DFT results

formula	case	functional	remark	segregation energy from a substitutional site in bulk TiN (negative if bound) [eV]
O substituting for N at the Σ13 (510)[001] symmetric tilt grain boundary in rock-salt TiN	substituting for N 2.5 Å from the boundary plane, one solute atom per 0.91 nm²	r2SCAN meta-GGA	not checked against measurements	-0.44